Computed values

formula & space group & case & method & remark & result & experimental value \\
\hline
cubic ordered Ta0.75Nb0.25C & Pm-3m & under biaxial strain of +2.4% in the (001) plane & GGA-PBEsol & - & density of states at the Fermi level 0.348 states/eV per atom & - \\
monoclinic PtNbS4 & P2/m & - & DFT-LDA & - & density of states at the Fermi level 0.673 states/eV per atom & - \\
Zr2P2S & P63/mmc & - & GGA-PBEsol & - & density of states at the Fermi level 0.060 states/eV per atom & - \\
HfWAl & P-6m2 & on the lattice of TiWAl & r²SCAN & - & density of states at the Fermi level 0.350 states/eV per atom; mean Fermi velocity 7.206 10⁵ m/s & - \\
orthorhombic NiPtGeSi & Pmn21 & under biaxial strain of +2.25% in the (100) plane & r²SCAN & - & density of states at the Fermi level 0.282 states/eV per atom & - \\
tetragonal Pt3FePd4 & I4/mmm & - & GGA-PBE & doubtful & density of states at the Fermi level 1.297 states/eV per atom; spin polarisation near the Fermi level -21.65 % & - \\
monoclinic Ti2FeS2Se2 & C2/m & - & PW91 & - & density of states at the Fermi level 0.526 states/eV per atom & - \\
rhombohedral PtCoSi2Ge2 & R-3m & - & revTPSS & - & density of states at the Fermi level 0.223 states/eV per atom & - \\
tetragonal SnFe4Ti2C & P4/mmm & biaxially strained by -3.6% in the (100) plane, cell otherwise fixed & DFT-LDA & - & density of states at the Fermi level 0.151 states/eV per atom; energy relative to the unstrained cell 56.06 meV/atom; mean in-plane stress, positive in tension -24.85 GPa & - \\
rock salt InN & - & - & GGA-PBE & - & density of states at the Fermi level 0.013 states/eV per atom; shear modulus (Hill average) 95.23 GPa; Young's modulus (Hill average) 238.2 GPa; elastic constant C11 251.9 GPa; elastic constant C12 113.2 GPa; elastic constant C44 117.8 GPa & - \\
hexagonal Pd3Ir & P-6m2 & - & GGA-PBEsol & - & density of states at the Fermi level 1.754 states/eV per atom & - \\
monoclinic Au3PtZrLu & Cm & - & r²SCAN & - & density of states at the Fermi level 0.340 states/eV per atom & - \\
orthorhombic Fe4RbCsAs4 & Cmmm & biaxially strained by -3.6% in the (100) plane, cell otherwise fixed & GGA-PBEsol & - & density of states at the Fermi level 0.845 states/eV per atom; spin polarisation near the Fermi level -66.12 %; largest spin moment on one atom 0.934 μB & - \\
orthorhombic Sn2CoPd5 & Pmm2 & under an applied pressure of 2.5 GPa & BLYP & - & density of states at the Fermi level 0.624 states/eV per atom; spin polarisation near the Fermi level -40.70 %; largest spin moment on one atom 1.610 μB & - \\
Ti2CN & P4/mmm & +1% biaxial strain in the (001) plane & GGA-PBEsol & - & density of states at the Fermi level 0.322 states/eV per atom; mean Fermi velocity 5.967 10⁵ m/s; energy relative to the unstrained cell 3.934 meV/atom; mean in-plane stress, positive in tension 6.444 GPa & - \\
tetragonal CoFeMn2 & P4/mmm & +2% strain along the [001] axis, no transverse cell relaxation & LDA (VWN) & - & density of states at the Fermi level 1.090 states/eV per atom; mean Fermi velocity 2.147 10⁵ m/s; spin polarisation near the Fermi level 73.58 %; largest spin moment on one atom 2.163 μB & - \\
Ir & - & - & GGA-PBEsol & - & density of states at the Fermi level 0.920 states/eV per atom; mean Fermi velocity 7.998 10⁵ m/s; shear modulus (Hill average) 242.5 GPa; Young's modulus (Hill average) 603.0 GPa; elastic constant C11 648.7 GPa; elastic constant C12 262.4 GPa & shear modulus 214 GPa, Young's modulus 527 GPa (dynamic), C11 600 GPa (single crystal, 294 K), C12 242 GPa (fcc, 298 K) \\
Li2PdIn & F-43m & +2% uniaxial strain along [111] & GGA-PBE & - & density of states at the Fermi level 0.386 states/eV per atom; mean Fermi velocity 8.639 10⁵ m/s; energy relative to the unstrained cell 1.594 meV/atom; uniaxial stress, positive in tension 1.760 GPa & - \\
FeMnBr4 & - & two-dimensional crystal, uniaxial strain εyy = +2%, y in-plane and ⊥ shortest lattice vector & GGA-PBE & - & density of states at the Fermi level 0.773 states/eV per atom; spin polarisation near the Fermi level -100 %; largest spin moment on one atom 4.429 μB & - \\
monoclinic NbTiGeSi3 & C2 & +0.5% axial strain in the [100] direction & r²SCAN & - & density of states at the Fermi level 0.240 states/eV per atom & - \\
tetragonal TaGeSi & I4mm & - & DFT-LDA & - & density of states at the Fermi level 0.272 states/eV per atom; mean Fermi velocity 7.893 10⁵ m/s & - \\
Sr2ZrVO6 & P4/mmm & +4.5% biaxial strain in the (001) plane & WC & - & density of states at the Fermi level 0.278 states/eV per atom; spin polarisation near the Fermi level 100 %; largest spin moment on one atom 0.984 μB & - \\
tetragonal Mn2SrBaO6 & P4/mmm & - & GGA-PBEsol & not the ground state & density of states at the Fermi level 0.343 states/eV per atom; spin polarisation near the Fermi level 99.99 %; largest spin moment on one atom 2.648 μB & - \\
GaAs & P63/mmc & - & DFT-LDA & - & density of states at the Fermi level 0.389 states/eV per atom; mean Fermi velocity 8.764 10⁵ m/s; energy relative to the zinc blende structure 305.5 meV/atom & - \\
monoclinic AlBP2 & Cm & - & GGA-PBEsol & - & density of states at the Fermi level 0.177 states/eV per atom & - \\
orthorhombic MoCr2CN2 & Amm2 & under an applied pressure of 2 GPa & GGA-PBE & - & density of states at the Fermi level 0.604 states/eV per atom & - \\
tetragonal RuCoSi4 & P4/mmm & - & r²SCAN & - & density of states at the Fermi level 0.358 states/eV per atom & - \\
MoGeC2 & P63mc & at 6 GPa & GGA-PBE & - & density of states at the Fermi level 0.216 states/eV per atom & - \\
orthorhombic CoLaO3 & Imma & FM ordering & GGA-PBEsol & - & density of states at the Fermi level 0.832 states/eV per atom; spin polarisation near the Fermi level -75.09 %; largest spin moment on one atom 1.271 μB & - \\
monoclinic Co2PdPtSi4 & Pm & - & optB86b-vdW & - & density of states at the Fermi level 0.238 states/eV per atom & - \\
Hf3Co3Ge2Si & P-62m & on the lattice of Ti3Co3Ge2Si & GGA-PBE & - & density of states at the Fermi level 0.770 states/eV per atom & - \\
rock-salt CdTe & Fm-3m & +1% biaxial strain in the (001) plane & DFT-LDA & doubtful & density of states at the Fermi level 0.512 states/eV per atom & - \\